La-123 (Cu3LaBa2O7), ε_biax = +1% in the (001) plane
functional: r²SCAN
volume: 13.9 Å³ per atom

tetragonal Co2PdMn [P4mm]
functional: GGA-PBEsol
magnetic moment: 1.72 μB per atom

ferroelectric orthorhombic ZrO2, uniaxially strained by -0.8% along [001]
functional: GGA-PBE
longest distance from Zr to its first shell of neighbours: 2.292 Å
mean transverse strain: 0.182 %

monoclinic Si2GeN4 [P21/m]
functional: PET-OMat-S (machine-learned potential)
volume: 11.3 Å³ per atom

CaPbO3 [I4/mcm]
functional: LAK
calculated smallest direct gap: 0.612 eV

PbSnS2 [P4/mmm]
functional: GGA-PBEsol
volume: 24.7 Å³ per atom

MoSSe, sheet, ε_biax = +1% in plane
functional: vdW-DF-cx
calculated smallest direct gap: 1.552 eV

Ti2BSn [P63/mmc]
functional: rSCAN
density of states within about 0.2 eV of the Fermi level: 0.331 states/eV per atom

Ba2LaTaO6 [R-3], +3% biaxial strain in the (0001) plane
functional: r²SCAN
remark: doubtful
hole mass (harmonic mean over directions): 2.620 m_e

hexagonal Sc4GeAlC2 [P-6m2]
functional: SevenNet-l3i5 (machine-learned potential)
remark: without LO-TO splitting
highest zone-center phonon: 552 cm⁻¹

rhombohedral Pt3Co3Fe2 [R-3m]
functional: PW91
remark: doubtful: it includes the strain energy of another functional's geometry
formation energy: -0.03 eV per atom

orthorhombic Al4P2AsSb [Pmm2], at 6 gigapascals
functional: DFT-LDA
remark: doubtful: the gap is so narrow that the bands may be inverted
hole mass (harmonic mean over directions): 0.355 m_e

cubic TiPbO3, in the BaTiO3 lattice
functional: GW (G0W0 from PBE)
calculated smallest direct gap: 2.815 eV

rock-salt AlP [Fm-3m]
functional: SevenNet-l3i5 (machine-learned potential)
remark: without LO-TO splitting
highest zone-center phonon: 173 cm⁻¹
experiment: AlP (sphalerite, F-43m): zone-centre TO phonon = 439 cm⁻¹ (298 K)

orthorhombic TiSnPb2O6 [Amm2]
functional: GGA-PBE
volume: 14.9 Å³ per atom

tetragonal CoAl2 [P4/mmm]
functional: r²SCAN
formation energy: -0.39 eV per atom